{"compound": "O-deficient site (V_O) with 2 H added, close to the a-SiO₂/a-InGaZnO₄ interface", "system": "at a depth of 0.7 Å in amorphous InGaZnO₄ from interface 2", "method": "HISS", "remark": "one site in one model; a lower structure may be missing; the passivant doesn't stay bonded at the defect; includes a wider rearrangement of the stack; an unsure charge correction; its depth differs with its charge; not checked against measurements", "E_bind(2 H) referenced to free atoms, positive for binding, at E_F = E_V of a-InGaZnO₄ [eV]": 11.82, "E_b relative to 2 free H atoms (positive if bound), E_F at midgap of a-InGaZnO₄ [eV]": 8.27}
{"compound": "an O vacancy with added 2 H near the interface of amorphous Al2O3 on amorphous InGa3Zn2O8", "system": "0.3 Å into the amorphous InGa3Zn2O8 from interface 1", "method": "HISS", "remark": "one site in one model; includes a wider rearrangement of the stack; a lower structure may be missing; the passivant doesn't stay bonded at the defect; a nearby site is lower; a lower state of another sort isn't counted; an unsure charge correction; its depth differs with its charge; not checked against measurements", "E_bind(2 H) referenced to free atoms, positive for binding, at E_F = E_V of a-InGa₃Zn₂O₈ [eV]": 10.14, "E_b relative to 2 free H atoms (positive if bound), E_F at midgap of a-InGa₃Zn₂O₈ [eV]": 6.33}
{"compound": "O-deficient site (V_O) with 2 H added, close to the a-HfO₂/a-InGa₃Zn₂O₈ interface", "system": "at a depth of 1.0 Å in amorphous HfO₂ from interface 1", "method": "DFT-r2SCAN", "remark": "one site in one model; includes a wider rearrangement of the stack; a lower structure may be missing; not checked against measurements", "passivation energy gain relative to 2 free H atoms (positive = bound), for charge +2 both with and without the added atoms [eV]": 4.69}